Task: estimate the r2SCAN+U result for MnVO4 [Cmcm].
Answer: theoretical density 3.99 g/cm3 and formation energy ΔEcp relative to the most competing phases 29 meV atom⁻¹

Q: What does HSE06 give for Li4Ni3Ti3Sb2O16 [Cm]?
A: The ω_max(Γ) in HSE06 without LO-TO splitting is 786 1/cm, the HSE06 differential Raman cross section per unit volume of the most intense peak above 50 cm⁻¹ is 84.4 10⁻⁹ per cm and steradian, the total Raman dS/dΩ (HSE06, non-LO modes with ω > 50 cm⁻¹) is 801.5 10⁻⁹ per cm and steradian and the strongest-peak-to-total Raman area ratio A_peak/A_total (HSE06) is 11 %.